First-principles data

Crystal; Symmetry; System; Method; Result
AgCuIn₂Te₂Se₂; C2; n-type conduction; HSE06 + spin-orbit coupling; "highest power factor over relaxation time (300 K) 1.1 ×10¹⁰ W/(m K² s); highest power factor over relaxation time (600 K) 2.9 ×10¹⁰ W/(m K² s); highest power factor over relaxation time (900 K) 6.5 ×10¹⁰ W/(m K² s)"
BiSc(BO₃)₂; R3̄; holes; r2SCAN + spin-orbit coupling; "highest power factor over relaxation time (300 K) 28 ×10¹⁰ W/(m K² s); highest power factor over relaxation time (600 K) 45 ×10¹⁰ W/(m K² s); highest power factor over relaxation time (900 K) 50 ×10¹⁰ W/(m K² s)"
silver orthoarsenate (Ag₃AsO₄); C2/c; n-type conduction; HSE06 + spin-orbit coupling; "highest power factor over relaxation time (300 K) 3.0 ×10¹⁰ W/(m K² s); highest power factor over relaxation time (600 K) 8.4 ×10¹⁰ W/(m K² s); highest power factor over relaxation time (900 K) 15 ×10¹⁰ W/(m K² s)"
RuSi4P4; P1; holes; r2SCAN + spin-orbit coupling; highest power factor over relaxation time (with a coefficient of at least 100 microvolt per K, 300 K) 13 ×10¹⁰ W/(m K² s)